First-principles data

According to r²SCAN+rVV10, a freestanding (010)-oriented HfO₂ thin film 6 cation layers thick, cut from the ferroelectric orthorhombic Pca2_1 phase (polarization along c, H₂O adsorbed on both sides, 4 per side per 26 Å² surface cell) (remark: not checked against measurements) has an effective coordination number in cation layer 1 (counted from the surface, mean of both faces) of 6.8, an effective coordination number in cation layer 2 (counted from the surface, mean of both faces) of 6.9 and an effective coordination number in cation layer 3 (counted from the surface, mean of both faces) of 6.8.

According to transition-state theory on rev-vdW-DF2//r²SCAN+rVV10, the reaction Ru(dmbd)(CO)3 → Ru(dmbd)(CO)2* + CO* (Ru(dmbd)(CO)3 = tricarbonyl(2,3-dimethylbutadiene)ruthenium) at a full inhibitor layer of butylphosphonic acid (bound by BuPO3H2 → PC4H10O3* + ½ H2; 5.7 per nm²), less one molecule per cell, on bare Ru(0001) (1.57 nm² cell, gas at 10 Pa) (remark: not checked against measurements; from a constrained structure, not a true saddle; the final products' energy is unknown; the reference layer relaxed to a lower form; the top may be a constrained point on the way into the layer; with estimated vibrations) has a log10 of the net rate per site in s⁻¹, ignoring competing reactions (150 °C) of -37.0, a log10 of the net rate per site in s⁻¹, ignoring competing reactions (250 °C) of -30.4 and a log10 of the net rate per site in s⁻¹, ignoring competing reactions (350 °C) of -25.9.

At the HISS level, N_O in amorphous In-Ga-Zn-O (In:Ga:Zn = 10:1:1) (O site originally coordinated by two Ga at 1.84 and 1.86 Å and one Zn at 1.94 Å) (remark: a learned potential made the glass; not checked against measurements, and a related check on crystals missed; a single hole may be bound too weakly; one site in one model; includes a lasting rearrangement of the glass) shows a transition level below conduction band (+1/0) of 0.51 eV, a transition level below conduction band (0/-1) of 0.28 eV, a transition level above valence band (+1/0) of 2.49 eV and a transition level above valence band (0/-1) of 2.71 eV.

According to ωB97M-V//ωB97X-D3(BJ), Br⁻ production by DEA to gas-phase TaBr₄ with TaBr₃ as the neutral fragment (remark: not checked against measurements; a ground state's spin is unsure) has a thermochemical threshold energy at 0 K of 0.49 eV.

According to HSE06, a Re_Si center in diamond cubic Si (q = +1, S = 1, ~Td) (remark: a mean over unlike nuclei or directions) has a net spin on all the Re atoms of 1.72 electrons and a net spin on all the Si atoms of 0.28 electrons.

At the r²SCAN+rVV10 on rescaled r²SCAN geometries level, a Bᵢ center in RuSi (Pm-3m) (P_B₂H₆ = P_H₂ = 1 bar, solid solution only, compounds not considered) (remark: not checked against measurements) shows a log10 of the solubility in B atoms per host atom (100 °C) of -31.1, a log10 of the solubility in B atoms per host atom (400 °C) of -14.9 and a log10 of the solubility in B atoms per host atom (800 °C) of -7.4.

At the LAK level, interstitial H in a W(110)/m-HfO₂(010)/W(110) stack (distance to the outermost electrode plane 2.0 Å, interface 1, sheet density 9.4×10¹³ cm⁻²) (remark: one site in one model; not checked against measurements) shows a formation energy at the electrode's Fermi level (against H2 molecules) of -0.80 eV.

At the r2SCAN level, Al_In near the a-HfO₂/a-In₂O₃ interface (d_int = 3.0 Å (in a-In₂O₃, from interface #1)) (remark: one site in one model; shallow levels aren't counted) shows a stable charge with the Fermi level at the VBM of amorphous In2O3 of 2 e and a stable charge with the Fermi level at the CBM of amorphous In2O3 of 0.00 e.

At the HSE06 level, tetragonal (P42/nmc) Hf0.5Zr0.5O2 with Gd on 6.25% of the cation sites, Ce on 3.12% of the cation sites and compensating vacancies on 1.56% of the O sites (stress-free, one quasi-random Zr15Hf14Gd2CeO63 cell) (remark: not checked against measurements; 4f levels left out) shows a calculated band gap (counting any defect levels) of 4.07 eV.

According to r2SCAN, Sb on N's site at the inversion domain boundary of the type IDB* on (10-10) in InN (P63mc) (charge 0) (remark: not checked against measurements) has a segregation energy (on the site nearest the fault plane, negative if bound) of 0.123 eV and a segregation energy (on the lowest site near the fault, negative if bound) of -0.024 eV.

At the r²SCAN+rVV10 with HSE06 band edges + a hydrogenic model with r²SCAN's band mass level, a C_Sb center in zincblende InSb (F-43m) (remark: an unsure finite-size correction; spin-orbit coupling matters here, and is left out; this method missed its lab check) shows a transition level above valence band (0/-1) of 0.02 eV and a transition level below conduction band (0/-1) of 0.34 eV.

At the HSE06 level, a Si(001) substrate with an Al₂O₃ overlayer (interface 2, the lower (001) face of Si against Al2O3) (remark: one small model of the interface; this method missed its lab check) shows a valence band offset (VBM of Si less that of amorphous Al2O3) of 3.43 eV and a conduction band offset (CBM of amorphous Al2O3 less that of Si) of 0.88 eV.

According to LAK on r²SCAN geometries, an O atom (bonded to 3 Ga and 1 Zn; 2.57 Å from the defect) at an O vacancy (charge 0; the missing O was bonded to 2 Ga and 1 Zn; nearest metals Ga at 1.5 Å, Ga at 1.6 Å, Zn at 2.0 Å, Zn at 2.7 Å and Zn at 3.6 Å) in non-crystalline Ga-Zn oxide of metal composition Ga:Zn = 1:2 (remark: such values missed their lab check; a learned potential made the glass) has a quadrupole coupling C_Q of ¹⁷O of -2.80 MHz.

At the r²SCAN+rVV10 level, Pca2_1 HfO₂:Sn with 6.25% Sn on the cation sublattice and 1.56% uncompensated O vacancies on the O sublattice (unstressed, disorder represented by a single Hf₃₀Sn₂O₆₃ quasirandom cell) (remark: not checked against measurements) shows a lattice constant a of 5.243 Å, a lattice constant b of 5.008 Å and a lattice constant c of 5.054 Å.

According to r2SCAN, an H atom (neighbours Ga at 1.66 Å (which has 3 O), In at 1.98 Å (3 O); nearest O at 2.77 and 2.80 Å) at an O vacancy holding one H (charge 0; as H on metal; the missing O was bonded to 2 In and 1 Ga; nearest metals Ga at 1.8 Å, In at 2.0 Å, In at 3.0 Å, Zn at 3.1 Å and In at 3.8 Å) in reduced-density amorphous InGaZnO₄ (ρ = 4.75 g cm⁻³) (remark: not checked against measurements; a learned potential made the glass; this form is never the stable one in HSE06) has an isotropic ¹H hyperfine coupling of 4.7 MHz, a principal ¹H hyperfine value (smallest in size) of 3.0 MHz, a principal ¹H hyperfine value (middle in size) of 3.1 MHz and a principal ¹H hyperfine value (largest in size) of 8.0 MHz.

According to r²SCAN ΔSCF on HSE06 geometries, an Al atom (bonded to 4 N at 1.89 to 1.91 Å; 5.8 Å into the Al0.25Ga0.75N from the interface at the metal face (0001) of Al0.25Ga0.75N) in a stack of Si₃N₄/Al₀.₂₅Ga₀.₇₅N (polar faces) (remark: atoms' shifts narrowly missed their lab check; one small model of the interface; the frozen core made Al's shifts 12% off in test molecules) has a core-level Al 2p binding-energy shift (relative to the mean line inside the Al0.25Ga0.75N) of -0.01 eV.